Formula, Symmetry, System, Functional, Average displacement of first-nearest-neighbor atoms away from the defect site [Å], max. displacement of host atoms [Å]
tetragonal Pd2OCl2, I41/amd, "neutral v_Cl center, simulation box of 30 atoms", r²SCAN, -0.032, 0.400
monoclinic ordered W0.75Mo0.25O2, Cm, "neutral v_O center (site 4 of 8), simulation box of 36 atoms", r²SCAN, -0.522, 0.856
Sr2Cu4Ga3Sn, P-4m2, "neutral Cu vacancy (site 3 of 3), 30-atom cell", r²SCAN, 0.033, 0.307
KMnCl3, I4/mcm, "neutral Cl vacancy (2-fold site), 30-atom cell", PBEsol, 0.241, 0.241